First-principles data

1. tetragonal AlGaBaSe<sub>4</sub> (P4/nbm, #125): DFT (r2SCAN) volume 29.3 Å³/atom
2. rhombohedral Ti<sub>3</sub>La<sub>4</sub>O<sub>12</sub> (R-3, #148), gold incorporated on the titanium sublattice (Au<sub>Ti</sub>) (site 1 of 2), 1 out of 6: rMS-RPBEl net spin moment of the cell 1 μB, largest spin moment on one atom 0.347 μB
3. Hf3ZrO8 (Pm): DFT (r2SCAN) volume 9.9 Å³/atom
4. artroeite (H<sub>2</sub>PbAlO<sub>2</sub>F<sub>3</sub>), neutral native fluorine interstitial (F<sub>i</sub>), 36-atom host supercell: r2SCAN+rVV10 net spin moment of the cell 1 μB, largest spin moment on one atom 0.185 μB
5. cubic platinum dinitride (Pa-3, #205), yttrium incorporated on the platinum sublattice (Y<sub>Pt</sub>), 1 out of 8: BEEF-vdW (remark: doubtful: it includes the strain energy of another functional's geometry) substitution energy -2.29 eV
6. tetragonal Ag<sub>2</sub>PdY<sub>3</sub> (P4/mmm, #123), gold incorporated on the palladium sublattice (Au<sub>Pd</sub>), 1 out of 4: hybrid DFT (HSE06) density of states within about 0.4 eV of the Fermi level 0.585 states/eV per atom
7. rhombohedral SnIn<sub>2</sub>Pd<sub>4</sub>Ca (R-3m, #166), neutral indium antisite on the palladium site (In<sub>Pd</sub>) (14-fold site), 32-atom cell, chemical potentials of the pure elements: r2SCAN+SOC (remark: doubtful: it includes the strain energy of another functional's geometry) defect formation energy 1.84 eV
8. monoclinic ZnCu<sub>8</sub>Mg<sub>3</sub> (Cm, #8), platinum incorporated on the copper sublattice (Pt<sub>Cu</sub>) (site 3 of 4), 1 out of 24: DFT (LDA) density of states within about 0.4 eV of the Fermi level 0.352 states/eV per atom
9. hexagonal AlCu<sub>3</sub> (P6<sub>3</sub>/mmc, #194), (0001) slab, 8.4-Å-thick slab: HSE12s calculated band gap 0.00 eV
10. MnPdP (P4/nmm), (100) surface, 9.1 Å film: DFT (LDA) work function 4.73 eV
11. trigonal Al<sub>3</sub>InAs<sub>3</sub>Sb (P3m1, #156), (11-20) slab, 8.3-Å-thick slab: DFT (PBEsol) electron affinity 3.86 eV
12. Ta2Nb2TiC5 (R3m), Hf substituting for Nb (site 2 of 2), 1 in 8: r2SCAN+SOC (remark: doubtful: it includes the strain energy of another functional's geometry) substitution energy -0.83 eV
13. tetragonal AgNbHf (P4/nmm, #129): DFT (LDA) density of states within about 0.2 eV of the Fermi level 0.804 states/eV per atom
14. orthorhombic Cu<sub>5</sub>Pt<sub>7</sub> (Pmm2, #25), neutral interstitial hydrogen (H<sub>i</sub>), 36-atom supercell, Cu-rich conditions: hybrid DFT (HSE06) (remark: doubtful: it includes the strain energy of another functional's geometry) defect formation energy 0.22 eV
15. trigonal Al<sub>4</sub>CuAg<sub>2</sub>Ir (P3m1, #156), (11-20) slab, 8.4-Å-thick slab: r2SCAN+SOC (remark: doubtful: the cells may differ in a second way, such as a distortion that only some of them made, so their differences needn't come from the stated change) density of states within about 0.2 eV of the Fermi level 0.317 states/eV per atom
16. monoclinic SnGeS<sub>2</sub>Se<sub>2</sub> (P2<sub>1</sub>/m, #11), two-dimensional (2D) nanosheet, 2 monolayers: EV93 ionization energy 5.54 eV
17. tetragonal SnIrBaGe (P4/nmm, #129), (100) slab, 6.3-Å-thick slab: DFT (r2SCAN) mean distance to the nearest neighbour 2.761 Å, distance between the film's outermost nuclei 5.501 Å, shortest distance between two atoms 2.408 Å
18. BaMgO2 (Pnma), (001) surface, 18.0 Å film: SevenNet-0 (machine-learned potential) surface energy 0.76 J/m2
19. chalcopyrite CuBSe<sub>2</sub>: hybrid DFT (HSE06) energy of formation -0.24 eV/atom
20. Pd5Se2 (C2/c), (001) surface, 10.9 Å film: mBEEF work function 5.11 eV
21. tetragonal GaHg<sub>2</sub>AgTe<sub>4</sub> (I-42m, #121), antimony incorporated on the tellurium sublattice (Sb<sub>Te</sub>), 1 out of 16: hybrid DFT (HSE06) calculated widest gap near the Fermi level 0.456 eV, calculated gap between filled and empty levels 0.000 eV
22. ferroelectric orthorhombic zirconium(IV) oxide: SevenNet-0 (machine-learned potential) energy of formation -3.35 eV/atom; vs measured: ZrO2 (phase not stated): formation enthalpy = -1097.5 kJ/mol (single crystal, 298.15 K, combustion calorimetry)
23. LuSbI6 (C2): r2SCAN+D3(BJ) mean electron mass 1.06 m_e
24. Ta4VMn5 (P4/mmm), (101) surface, 11.7 Å film: hybrid DFT (HSE06) (remark: doubtful: it includes the strain energy of another functional's geometry) surface energy 3.91 J/m2